Calculated properties

Task: estimate the optB88-vdW result for ZnPt4La (#187).
Answer: formation energy -0.78 eV per atom

Q: What does hybrid DFT (HSE06) give for ZnCuP (P-62m)?
A: The formation energy is -0.05 eV per atom.

Q: What does DFT (PBEsol) give for Li2Sc2Sr3O5Se2 (#139)?
A: The formation energy is -2.70 eV per atom.

Task: estimate the DFT (LDA) result for NaKGe2H6 (#6).
Answer: formation energy -0.19 eV per atom

Task: estimate the HSE06+D3(BJ) result for PdSnTe3S (#8) (remark: doubtful).
Answer: formation energy -0.23 eV per atom

Task: estimate the hybrid DFT (HSE06) result for ZnPd5Se (#123).
Answer: formation energy -0.50 eV per atom

Q: What does MACE-MPA-0 (machine-learned potential) give for In6Sb3Te2Se (#12)?
A: The formation energy is -0.21 eV per atom.

Task: estimate the DFT (PBEsol) result for NbHfC (#160).
Answer: formation energy -0.61 eV per atom

Q: What does r2SCAN+rVV10 give for ZnNiY2C (#123)?
A: The formation energy is -0.41 eV per atom.

Task: estimate the SCAN+rVV10 result for Ga2Hf4CN (#164) (remark: doubtful: it includes the strain energy of another functional's geometry).
Answer: formation energy -1.07 eV per atom

Task: estimate the DFT (r2SCAN) result for K2CsAsO4 (#121).
Answer: formation energy -1.85 eV per atom

Task: estimate the BLYP result for ScAlO3 (scandium orthoaluminate) (#31).
Answer: formation energy -3.30 eV per atom